DFT results

compound, symmetry, case, method, remark, result
GaN, P63mc, "interstitial H at the threading mixed (a+c) dislocation, Burgers vector 1/3⟨11-23⟩, line along [0001], glide plane (1-100), lowest core structure found, one defect per 10.4 Å of line", r²SCAN, not checked against measurements, "+1/-1 charge-state transition energy at the dislocation core, referenced to the bulk valence band edge 1.66 eV; ε(+1/-1) − E_VBM in the bulk 2.22 eV"
gaseous FeF2(CO), -, name: carbonyldifluoroiron, ωB97M-V//ωB97X-D3(BJ), -, Fe(3d) character of the hole left by vertical ionisation 95 %; r.m.s. radius of the orbital that loses an electron on vertical ionisation 0.9 Å